When neutral V_{O} (3-fold site) in LiMnPO4 (space group Cmcm, orthorhombic) (28-atom supercell, elemental reference states) is calculated with r2SCAN+rVV10 (remark: not the ground state), the formation energy is 5.02 eV. We ran vdW-DF2 on a neutral O interstitial in Sr2HfTe4 (space group Pbam) (28-atom cell, from the pure elements) (remark: doubtful: it includes the strain energy of another functional's geometry) and found that its formation energy is -2.54 eV. We ran r2SCAN on neutral K_{i} in KICl2 (space group C2/c, monoclinic) (32-atom supercell, elemental reference states) (remark: doubtful: it includes the strain energy of another functional's geometry) and found that its formation energy is -1.99 eV. When neutral Ar_{i} in ScZr4Se8 (space group R-3m, rhombohedral) (26-atom supercell, elemental reference states) is calculated with r2SCAN, the formation energy is 2.67 eV. We ran PET-OMat-S (machine-learned potential) on neutral In_{i} in In2Al2P3As (space group Fmm2, orthorhombic) (32-atom supercell, elemental reference states) and found that its formation energy is 3.51 eV. We ran r2SCAN+SOC on neutral V_{Ag} in LaScAgGa (space group F-43m, cubic) (32-atom supercell, elemental reference states) and found that its formation energy is 0.60 eV. We ran SevenNet-l3i5 (machine-learned potential) on neutral V_{Pt} (site 3 of 5) in MoCoPt14 (space group P4/mmm, tetragonal) (32-atom supercell, elemental reference states) and found that its formation energy is 0.84 eV. We ran r2SCAN on neutral V_{Si} in TiNbSi2As2 (space group P4mm, tetragonal) (24-atom supercell, elemental reference states) and found that its formation energy is 2.08 eV. We ran PET-OMat-S (machine-learned potential) on neutral V_{Pt} (site 2 of 3) in Th3Pt4 (space group R-3, rhombohedral) (28-site supercell, μ_Th at the Th-rich limit) and found that its formation energy is -0.34 eV. When a neutral Ag-on-Mg antisite in Mg2Ag5Cu (space group Pbam) (32-atom cell, from the pure elements) is calculated with PET-MAD-S 1.6 (machine-learned potential), the formation energy is 0.53 eV. When neutral V_{In} (next to 3 Ga, 2 In and 7 Mg) in Mg4In3Ga2 (space group C2/m, monoclinic) (36-atom supercell, elemental reference states) is calculated with r2SCAN+SOC (remark: doubtful: it includes the strain energy of another functional's geometry), the formation energy is 0.72 eV. We ran PET-OMat-S (machine-learned potential) on neutral V_{Nb} in Nb2Cr3Co (space group R-3m, rhombohedral) (24-atom supercell, elemental reference states) and found that its formation energy is 3.52 eV.